Computed values

At the r²SCAN level, an O atom (bonded to 2 Ga and 1 Zn; to 1 In and 2 Ga without the defect; 2.55 Å from the defect) at interstitial H (charge +1; as a hydroxyl; nearest metals In at 2.5 Å, In at 2.6 Å, Zn at 2.7 Å, In at 2.8 Å and Zn at 2.8 Å) in amorphous oxide with a metal composition of In:Ga:Zn = 1:1:2 (remark: such values missed their lab check; a learned potential made the glass) shows a C_Q (e²qQ/h) of ¹⁷O of -4.16 MHz and a quadrupole asymmetry parameter η of 0.67. At the LAK on r2SCAN geometries level, an O atom (of a hydroxyl; neighbours Zn at 2.04 Å (which has 5 O), In at 2.22 Å (6 O); H at 0.972 Å; 0.97 Å from the defect) at interstitial H (charge +1; as a hydroxyl; nearest metals Zn at 2.5 Å, Ga at 2.6 Å, In at 2.6 Å, Zn at 2.9 Å and In at 3.1 Å) in a-InGaZnO4 obtained at a quenching rate of 270 K ps⁻¹ (remark: such values missed their lab check; a learned potential made the glass; the sign means little, as η is near 1) shows a C_Q (e²qQ/h) of ¹⁷O of -6.31 MHz and a quadrupole asymmetry parameter η of 0.78. According to r2SCAN with semicore states, an O atom (bonded to 3 In and 1 Zn at 1.93 to 2.15 Å) in amorphous In-Ga-Zn oxide (In:Ga:Zn = 3:1:2) (defect-free, quenched sample 7) (remark: such values missed their lab check; a learned potential made the glass; the sign means little, as η is near 1) has a C_Q (e²qQ/h) of ¹⁷O of 0.37 MHz. According to r²SCAN, an O atom (bonded to 1 Ga and 2 Zn; 3.10 Å from the defect) at interstitial H (charge -1; as a hydroxyl; nearest metals Ga at 2.4 Å, Zn at 2.5 Å, Zn at 2.5 Å, Zn at 2.6 Å and Zn at 3.0 Å) in amorphous ternary oxide containing gallium and zinc in a mole ratio of 1 to 2 (remark: such values missed their lab check; a learned potential made the glass; it may ionize in a larger cell; metals trap two of the electrons, and in HSE06 such forms are almost never as stable as charge +1) has a C_Q (e²qQ/h) of ¹⁷O of 5.45 MHz and a quadrupole asymmetry parameter η of 0.41.